{"compound": "NaCd₂GaSe₄", "space_group": "I-42m", "method": "PET-MAD-S 1.6 (machine-learned potential)", "bulk modulus K [GPa]": 41}
{"compound": "Mg2YPd3", "space_group": "P4/mmm", "method": "PET-MAD-S 1.6 (machine-learned potential)", "remark": "without LO-TO splitting", "highest optical phonon frequency at Γ [cm⁻¹]": 289}
{"compound": "ZrWS₃Se", "space_group": "P3m1", "method": "optB88-vdW", "DOS near E_F (about ±0.2 eV) [states/eV per atom]": 0.295, "modulus of rigidity (Hill average) [GPa]": 30.85, "Hill-averaged Young's modulus [GPa]": 74.66, "single-crystal elastic constant C11 [GPa]": 143.7, "single-crystal elastic constant C12 [GPa]": 25.76, "single-crystal elastic constant C13 [GPa]": 13.00}
{"compound": "TiNbIn", "space_group": "I4mm", "method": "PET-OMat-S (machine-learned potential)", "remark": "without LO-TO splitting", "highest optical phonon frequency at Γ [cm⁻¹]": 210}
{"compound": "CsSrP", "space_group": "P4/nmm", "method": "PET-OMat-S+D3(BJ) (machine-learned potential)", "remark": "without LO-TO splitting", "highest optical phonon frequency at Γ [cm⁻¹]": 199}
{"compound": "InGaB₂N₄", "space_group": "Amm2", "system": "+2.4% strain applied along the [010] axis", "method": "r2SCAN", "calculated energy gap [eV]": 2.1}
{"compound": "CaMg₅Bi₄", "space_group": "P-3m1", "method": "PET-MAD-S 1.6 (machine-learned potential)", "modulus of rigidity (Hill average) [GPa]": 18.95, "Hill-averaged Young's modulus [GPa]": 48.68, "single-crystal elastic constant C11 [GPa]": 66.16, "single-crystal elastic constant C12 [GPa]": 32.06, "single-crystal elastic constant C13 [GPa]": 19.07, "single-crystal elastic constant C33 [GPa]": 67.37}
{"compound": "BaAu₂SiSe₄", "space_group": "I222", "method": "r2SCAN", "electron band mass [m0]": 0.28}